Computed values

Compound	Space group	Case	Theory	Remark	Result
amorphous In-Ga-Zn oxide (In:Ga:Zn = 2:1:2)	-	O atom (bonded to 1 In, 1 Ga and 2 Zn; 2.87 Å from the defect) at an O vacancy (charge +2; the missing O was bonded to 2 In, 1 Ga and 1 Zn; nearest metals Zn at 1.9 Å, Ga at 2.0 Å, In at 2.4 Å, In at 2.6 Å and Ga at 3.3 Å)	r2SCAN	not checked against measurements; a learned potential made the glass; without the cell's charged background, about 0.2 eV higher per unit of positive charge; with the core hole its sign may differ	initial-state O 1s binding-energy shift (relative to its element's mean in the defect-free film) 0.24 eV; initial-state O 1s binding-energy shift (relative to the same atom without the defect) 0.00 eV
diamond cubic Si	#227	Al_Si-V_Si pair, total magnetization (μB): 0 for q = +1, 1 for q = 0	r2SCAN	such values missed their lab check	relaxation energy (charge +1, from the geometry of charge 0) 0.02 eV; Huang Rhys factor (charge +1, from the geometry of charge 0) 0.80; effective phonon energy (charge +1, along the +1/0 configuration coordinate) 26 meV; relaxation energy (charge 0, from the geometry of charge +1) 0.02 eV; Huang Rhys factor (charge 0, from the geometry of charge +1) 0.79; effective phonon energy (charge 0, along the +1/0 configuration coordinate) 26 meV